First-principles data

Within rev-vdW-DF2, an ordered monolayer of the thiol C10H5F17S (R-SH → RS* + ½ H2, R = 1H,1H,2H,2H-perfluorodecyl) on Ru(0001) (clean surface) (2.27 molecules per nm², 1 per cell) is found to have a tail gauche bond count of 0 per cell, an average number of bonds to the surface of 3 per molecule and an average S–Ru bond length (molecule–surface) of 2.32 Å.
Within rev-vdW-DF2, an ordered monolayer of the alkene C12H7F17 (Si-H* + R-CH=CH2 → Si-CH2CH2R*, R = 1H,1H,2H,2H-perfluorodecyl) on H/Si(100)-(2×1) (1 H on each dimer atom) (3.38 molecules per nm², 2 per cell) is found to have a tail gauche bond count of 0 per cell, an average number of bonds to the surface of 1 per molecule and an average C–Si bond length (molecule–surface) of 1.92 Å.
Within rev-vdW-DF2, an ordered monolayer of the alkyne C10H18 (R-C≡CH → RCC* + ½ H2, R = octyl) on bare Au(111) (4.58 molecules per nm², 1 per cell) (remark: without the herringbone reconstruction) is found to have a tail gauche bond count of 0 per cell, an average number of bonds to the surface of 3 per molecule and an average C–Au bond length (molecule–surface) of 2.28 Å.
An ordered monolayer of the sulfonic acid C12H26O3S (R-SO3H → RSO3* + H*, R = dodecyl, H* on a surface anion) on clean anatase TiO2(101) surface (2.58 molecules per nm², 1 per cell) was studied in rev-vdW-DF2, where its tail gauche bond count equals 0 per cell, its average number of bonds to the surface equals 2 per molecule and its average O–Ti bond length (molecule–surface) equals 2.09 Å.
Within rev-vdW-DF2, an ordered monolayer of the sulfonic acid C18H38O3S (R-SO3H → RSO3* + ½ H2, R = octadecyl) on Cu(111) (clean surface) (4.55 molecules per nm², 1 per cell) is found to have a tail gauche bond count of 0 per cell, an average number of bonds to the surface of 3 per molecule and an average O–Cu bond length (molecule–surface) of 2.18 Å.
Within rev-vdW-DF2, an ordered monolayer of the thiol C4H10S (R-SH → RS* + ½ H2, R = butyl) on Ir(111) (clean surface) (3.93 molecules per nm², 1 per cell) is found to have a tail gauche bond count of 0 per cell, an average number of bonds to the surface of 3 per molecule and an average S–Ir bond length (molecule–surface) of 2.55 Å.
Within rev-vdW-DF2, an ordered monolayer of the carboxylic acid C9H18O2 (R-COOH → RCOO* + H*, R = octyl, H* on a surface anion) on bare monoclinic HfO2(001) (3.79 molecules per nm², 1 per cell) (remark: includes a rearrangement of the surface) is found to have a tail gauche bond count of 0 per cell, an average number of bonds to the surface of 3 per molecule and an average O–Hf bond length (molecule–surface) of 2.34 Å.
An ordered monolayer of the phosphonic acid C11H25O4P (R-PO(OH)2 → RPO3H* + H*, R = 11-hydroxyundecyl, H* on a surface anion) on bare α-Al2O3(0001) slab (5.11 molecules per nm², 1 per cell) was studied in rev-vdW-DF2 (remark: protons moved, so the layer isn't quite the equation's product; includes a rearrangement of the surface), where its tail gauche bond count equals 0 per cell, its average number of bonds to the surface equals 3 per molecule and its average O–Al bond length (molecule–surface) equals 1.84 Å.
Within rev-vdW-DF2, an ordered monolayer of the amine C4H11N (R-NH2 → RNH2*, R = butyl) on Co(0001) (clean surface) (3.81 molecules per nm², 1 per cell) is found to have a tail gauche bond count of 0 per cell, an average number of bonds to the surface of 1 per molecule and a N(molecule)–Co(surface) bond length of 2.12 Å.
An ordered monolayer of the thiol C4H10S (R-SH → RS* + ½ H2, R = butyl) on Pt(111) (clean surface) (4.28 molecules per nm², 2 per cell) was studied in rev-vdW-DF2, where its tail gauche bond count equals 0 per cell, its average number of bonds to the surface equals 2 per molecule and its average S–Pt bond length (molecule–surface) equals 2.31 Å.
An ordered monolayer of the thiol C10H5F17S (R-SH → RS* + ½ H2, R = 1H,1H,2H,2H-perfluorodecyl) on Ta(110) (clean surface) (3.72 molecules per nm², 2 per cell) was studied in rev-vdW-DF2, where its tail gauche bond count equals 1 per cell, its average number of bonds to the surface equals 4 per molecule and its average S–Ta bond length (molecule–surface) equals 2.59 Å.
An ordered monolayer of the thiol C11H22S (R-SH → RS* + H*, R = undec-10-enyl, H* on a surface anion) on bare monoclinic WO3(001) (1.84 molecules per nm², 1 per cell) was studied in rev-vdW-DF2 (remark: protons moved, so the layer isn't quite the equation's product), where its tail gauche bond count equals 0 per cell, its average number of bonds to the surface equals 1 per molecule and its S(molecule)–W(surface) bond length equals 2.81 Å.